First-principles data

BaTa2O6 (P4/mmm)
functional: GGA-PBEsol
bulk modulus: 210 GPa

Ti2FeB6 (R-3m)
functional: r²SCAN
net magnetic moment μ: 0.4 μB/atom

CsHF (C2/m), at 1.5 GPa
functional: GGA-PBEsol
lowest zone-center optical phonon frequency (negative if imaginary): 35.62 cm^-1
orientationally averaged electronic relative permittivity εr,∞: 2.411
static refractive index n(0) averaged over directions: 1.553

Te3SeO12 (P2)
functional: HSE06
theoretical band gap: 3.1 eV

Mg3Au4Al (P4/mmm)
functional: GGA-PBEsol
average DOS within approximately ±0.2 eV of the Fermi level: 0.298 states/eV per atom

Ba₂CuO₃ (Immm, orthorhombic)
functional: HSE03
lowest zone-center optical phonon frequency (negative if imaginary): 88.11 cm^-1

LaOsSi3 (Fmm2)
functional: HSE03
average volume per atom: 18 Å³ per atom

InGa₂P₃ (P3m1, trigonal)
functional: GFN1-xTB (tight binding)
average volume per atom: 23 Å³ per atom